Calculated properties

| Formula | Symmetry | System | Method | Remark | Result |
|---|---|---|---|---|---|
| V4AlC2 | Cmcm, No. 63 | - | HSE06 | - | electronic DOS in a window of about ±0.4 eV centered on the Fermi energy 0.382 states/eV per atom |
| TaSn4S6Se4 | P3m1, No. 156 | - | LDA | - | electronic DOS in a window of about ±0.4 eV centered on the Fermi energy 0.194 states/eV per atom |
| Pt4SSe5Te2 | P3m1, No. 156 | selenium-site phosphorus (P_Se) (site 1 of 5), site fraction 1/15 | r2SCAN+rVV10 | - | electronic DOS in a window of about ±0.4 eV centered on the Fermi energy 0.260 states/eV per atom |
| Zr2SnPtSe8 | P3m1, No. 156 | neutral selenium-site vacancy (V_Se) (site 1 of 8), cell size N_atoms = 36 | rVV10 | - | electronic DOS in a window of about ±0.4 eV centered on the Fermi energy 0.342 states/eV per atom |
| Sr2FeAuO6 | R-3 | - | PBEsol | not the ground state; doubtful: the moment doesn't fit the electron count, so bands are partly filled on this k-mesh | electronic DOS in a window of about ±0.4 eV centered on the Fermi energy 0.266 states/eV per atom; spin polarization ratio near the Fermi energy -8.69 %; largest local magnetic moment (spin contribution) 2.621 μB |
| Cu3Au-type PtNi3 | - | platinum-site calcium (Ca_Pt), site fraction 1/8 | PBEsol | - | electronic DOS in a window of about ±0.4 eV centered on the Fermi energy 1.474 states/eV per atom; spin polarization ratio near the Fermi energy -50.79 %; net spin magnetic moment per cell 17.18 μB; largest local magnetic moment (spin contribution) 0.664 μB |
| YPdZn4 | F-43m, No. 216 | - | vdW-DF-cx | - | electronic DOS in a window of about ±0.4 eV centered on the Fermi energy 0.551 states/eV per atom |
| Ru3Rh | P63/mmc, No. 194 | ruthenium-site manganese (Mn_Ru), site fraction 1/18 | r²SCAN | - | electronic DOS in a window of about ±0.4 eV centered on the Fermi energy 0.883 states/eV per atom; spin polarization ratio near the Fermi energy 3.92 %; net spin magnetic moment per cell 2.559 μB; largest local magnetic moment (spin contribution) 3.499 μB |
| Pt5Al | P-62m, No. 189 | neutral hydrogen interstitial (H_i), cell size N_atoms = 36 | r2SCAN+SOC | - | electronic DOS in a window of about ±0.4 eV centered on the Fermi energy 0.787 states/eV per atom |
| Ag5Al7 | Pm, No. 6 | neutral silver-site vacancy (V_Ag) (site 2 of 5), cell size N_atoms = 24 | PBEsol+D3(BJ) | - | electronic DOS in a window of about ±0.4 eV centered on the Fermi energy 0.335 states/eV per atom |
| delta3-MoN | - | molybdenum-site silver (Ag_Mo) (site 1 of 2), site fraction 1/16 | r²SCAN | - | electronic DOS in a window of about ±0.4 eV centered on the Fermi energy 0.389 states/eV per atom |
| Y2Pt3ZnGa4 | P-4m2, No. 115 | neutral gallium-site vacancy (V_Ga) (site 3 of 3), cell size N_atoms = 30 | HSE06 | - | electronic DOS in a window of about ±0.4 eV centered on the Fermi energy 0.410 states/eV per atom |
| phi-AgIn2 | I4/mcm | Y substituting for In, 1 in 16 | HISS | - | electronic DOS in a window of about ±0.4 eV centered on the Fermi energy 0.325 states/eV per atom |
| SrZn2Al5 | Immm, No. 71 | aluminum-site cadmium (Cd_Al) (7-fold site), site fraction 1/20 | HSE06 | - | electronic DOS in a window of about ±0.4 eV centered on the Fermi energy 0.221 states/eV per atom |
| BeCu2GeSe4 | I-42m, No. 121 | - | PBEsol+D3(BJ) | - | electronic DOS in a window of about ±0.4 eV centered on the Fermi energy 0.197 states/eV per atom |
| La2RuPt3P4 | P-4m2, No. 115 | neutral lanthanum-site vacancy (V_La), cell size N_atoms = 30 | PBEsol | - | electronic DOS in a window of about ±0.4 eV centered on the Fermi energy 0.523 states/eV per atom |
| 1T-PtSe2 | P-3m1, No. 164 | platinum-site iron (Fe_Pt), site fraction 1/9 | vdW-DF-cx | - | electronic DOS in a window of about ±0.4 eV centered on the Fermi energy 0.322 states/eV per atom; spin polarization ratio near the Fermi energy -32.31 %; net spin magnetic moment per cell 1.113 μB; largest local magnetic moment (spin contribution) 1.181 μB |
| CaRhGe2 | C2/m, No. 12 | neutral germanium-site vacancy (V_Ge) (site 3 of 3), cell size N_atoms = 32 | HISS | - | electronic DOS in a window of about ±0.4 eV centered on the Fermi energy 0.380 states/eV per atom |
| Ba10Bi4O3 | I4/mmm, No. 139 | bismuth-site indium (In_Bi) (9-fold site), site fraction 1/8 | PBEsol | - | electronic DOS in a window of about ±0.4 eV centered on the Fermi energy 0.430 states/eV per atom |
| Sc3Au2Ga4 | C2/m, No. 12 | - | r2SCAN+rVV10 | - | electronic DOS in a window of about ±0.4 eV centered on the Fermi energy 0.455 states/eV per atom |
| FeZnO3 | R-3, No. 148 | zinc-site cadmium (Cd_Zn), site fraction 1/8 | r²SCAN | doubtful: the cells may differ in a second way, such as a distortion that only some of them made, so their differences needn't come from the stated change | electronic DOS in a window of about ±0.4 eV centered on the Fermi energy 0.120 states/eV per atom; spin polarization ratio near the Fermi energy 24.09 %; largest local magnetic moment (spin contribution) 3.973 μB |
| ZrPd3 | I4/mmm | neutral Zr-on-Pd antisite (site 2 of 2), 32-atom cell | HSE12 | - | electronic DOS in a window of about ±0.4 eV centered on the Fermi energy 0.277 states/eV per atom |
| MgRuSi4 | Fmmm, No. 69 | neutral magnesium-site vacancy (V_Mg), cell size N_atoms = 24 | MN12-L | - | electronic DOS in a window of about ±0.4 eV centered on the Fermi energy 0.214 states/eV per atom |
| PdAl3 | Pnma, No. 62 | neutral palladium-site vacancy (V_Pd), cell size N_atoms = 32 | PBEsol | - | electronic DOS in a window of about ±0.4 eV centered on the Fermi energy 0.312 states/eV per atom |